When Se8W3Zr [Pmm2] (+0.5% uniaxial strain along [001]) is calculated with GFN1-xTB (tight binding), the electronic DOS in a window of about ±0.4 eV centered on the Fermi energy is 0.314 states/eV per atom, the strain energy Es is 0.172 meV/atom and the uniaxial stress σ (positive in tension) is 0.593 GPa.
We ran r²SCAN on Mo3Si5C8 [P3m1] (+0.75% biaxial strain in the (0001) plane) and found that its electronic DOS in a window of about ±0.4 eV centered on the Fermi energy is 0.384 states/eV per atom, its strain energy Es is 1.713 meV/atom and its average in-plane stress (tensile positive) is 3.518 GPa.
When N4Ti7Zr [Cm] (-2% biaxial strain in the (001) plane) is calculated with PBEsol, the electronic DOS in a window of about ±0.4 eV centered on the Fermi energy is 0.517 states/eV per atom, the strain energy Es is 10.26 meV/atom and the average in-plane stress (tensile positive) is -6.495 GPa.
When NbO4Ti [P21] is calculated with PBE, the electronic DOS in a window of about ±0.4 eV centered on the Fermi energy is 0.459 states/eV per atom.
We ran PBEsol on CdTl [Pmma] (on the lattice of MgCd) and found that its electronic DOS in a window of about ±0.4 eV centered on the Fermi energy is 0.346 states/eV per atom, its free-carrier plasma energy averaged over all directions is 9.249 eV and its ρ0λ averaged over transport directions is 8.211 10⁻¹⁶ Ω m².
When Au2CuSn3 [P63/mmc] is calculated with PBE, the electronic DOS in a window of about ±0.4 eV centered on the Fermi energy is 0.339 states/eV per atom.
When Cr4HfN6Zr [P3m1] is calculated with rSCAN, the electronic DOS in a window of about ±0.4 eV centered on the Fermi energy is 0.180 states/eV per atom, the near-EF spin polarization is -32.24 % and the largest local magnetic moment (spin contribution) is 2.841 Bohr magnetons.
We ran LDA on CV2 [Fd-3m] and found that its electronic DOS in a window of about ±0.4 eV centered on the Fermi energy is 0.914 states/eV per atom.
When AlSe4Ta [P-6m2] is calculated with PBEsol (remark: doubtful), the electronic DOS in a window of about ±0.4 eV centered on the Fermi energy is 0.676 states/eV per atom.
When CsBa2 [P63/mmc] is calculated with PW91, the electronic DOS in a window of about ±0.4 eV centered on the Fermi energy is 1.013 states/eV per atom.
When Cr5Te8 [C2/m] (+2% biaxial strain in the (001) plane) is calculated with PBE, the electronic DOS in a window of about ±0.4 eV centered on the Fermi energy is 0.338 states/eV per atom, the near-EF spin polarization is 20.06 % and the largest local magnetic moment (spin contribution) is 3.337 Bohr magnetons.
When MnFePt2 [Pmmm] is calculated with PBEsol, the electronic DOS in a window of about ±0.4 eV centered on the Fermi energy is 0.670 states/eV per atom and the largest local magnetic moment (spin contribution) is 3.560 Bohr magnetons.
We ran r2SCAN+rVV10 on Co9FeMn2 [P4/mmm] and found that its electronic DOS in a window of about ±0.4 eV centered on the Fermi energy is 0.784 states/eV per atom, its near-EF spin polarization is -57.59 % and its largest local magnetic moment (spin contribution) is 3.383 Bohr magnetons.
We ran optB88-vdW on C3HfV4 [P63/mmc] (-2% uniaxial strain along [0001]) and found that its electronic DOS in a window of about ±0.4 eV centered on the Fermi energy is 0.726 states/eV per atom.
We ran TPSS on As2Ga5N4Sb [P3m1] and found that its electronic DOS in a window of about ±0.4 eV centered on the Fermi energy is 0.152 states/eV per atom.
We ran SCAN on MoN2Ti [P3m1] and found that its electronic DOS in a window of about ±0.4 eV centered on the Fermi energy is 0.383 states/eV per atom.
When δ-MoN [P63mc] is calculated with PBE+D3(BJ), the electronic DOS in a window of about ±0.4 eV centered on the Fermi energy is 0.401 states/eV per atom.
We ran PBE on Zr2CN [Pmmm] and found that its electronic DOS in a window of about ±0.4 eV centered on the Fermi energy is 0.221 states/eV per atom.
When VNbS4 [P21/c] is calculated with PBEsol, the electronic DOS in a window of about ±0.4 eV centered on the Fermi energy is 0.626 states/eV per atom, the near-EF spin polarization is 16.69 % and the largest local magnetic moment (spin contribution) is 0.781 Bohr magnetons.
We ran PW91 on C6MoNb3Ta2 [P3m1] (-1% biaxial strain in the (11-20) plane) and found that its electronic DOS in a window of about ±0.4 eV centered on the Fermi energy is 0.369 states/eV per atom.
We ran LDA on C5Ge2Si5 [Cm] (at 8 GPa) and found that its electronic DOS in a window of about ±0.4 eV centered on the Fermi energy is 0.257 states/eV per atom.
When TiCrN2 [P2/m] is calculated with PBEsol, the electronic DOS in a window of about ±0.4 eV centered on the Fermi energy is 0.426 states/eV per atom, the near-EF spin polarization is 0.30 % and the largest local magnetic moment (spin contribution) is 2.210 Bohr magnetons.
When AuCo2Sn [P-6m2] (spins ferromagnetic) is calculated with LDA, the electronic DOS in a window of about ±0.4 eV centered on the Fermi energy is 1.161 states/eV per atom, the near-EF spin polarization is -59.80 % and the largest local magnetic moment (spin contribution) is 1.217 Bohr magnetons.
When AuCuSn2 [P3m1] (+2% uniaxial strain along [0001]) is calculated with LDA, the electronic DOS in a window of about ±0.4 eV centered on the Fermi energy is 0.324 states/eV per atom and the uniaxial stress σ (positive in tension) is 2.956 GPa.
We ran MS2 on Ti3W2VN6 [Amm2] and found that its electronic DOS in a window of about ±0.4 eV centered on the Fermi energy is 0.373 states/eV per atom.
We ran PBEsol on LaMnZn2 [P4/mmm] (spins alternating (001) planes) and found that its electronic DOS in a window of about ±0.4 eV centered on the Fermi energy is 0.787 states/eV per atom, its largest local magnetic moment (spin contribution) is 3.391 Bohr magnetons and its total energy relative to the ferromagnetically initialized calculation is 10.61 meV per Mn atom.
When LiMn4NaS8 [F-43m] (at 15 GPa) is calculated with PBEsol, the electronic DOS in a window of about ±0.4 eV centered on the Fermi energy is 0.427 states/eV per atom, the near-EF spin polarization is -82.90 % and the largest local magnetic moment (spin contribution) is 2.371 Bohr magnetons.
When MoN2Nb [Pmma] is calculated with PBE, the electronic DOS in a window of about ±0.4 eV centered on the Fermi energy is 0.441 states/eV per atom and the ΔE relative to the P-3m1 ordered structure (25% unlike pairs) is -11.43 meV/atom.
We ran GFN1-xTB (tight binding) on C2Si9Sn [Cm] (-1% uniaxial strain along [010]) and found that its electronic DOS in a window of about ±0.4 eV centered on the Fermi energy is 0.131 states/eV per atom, its strain energy Es is 0.841 meV/atom and its uniaxial stress σ (positive in tension) is -1.178 GPa.
We ran LDA on Cd6S3Se2Te [P2/m] and found that its electronic DOS in a window of about ±0.4 eV centered on the Fermi energy is 0.136 states/eV per atom.
We ran PBE+D3(BJ) on SSe5Sn4Te2 [P3m1] (+3% biaxial strain in the (0001) plane, other dimensions held) and found that its electronic DOS in a window of about ±0.4 eV centered on the Fermi energy is 0.274 states/eV per atom and its average in-plane stress (tensile positive) is 2.857 GPa.
When Nb3VC3Si [P3m1] is calculated with PBE, the electronic DOS in a window of about ±0.4 eV centered on the Fermi energy is 0.503 states/eV per atom.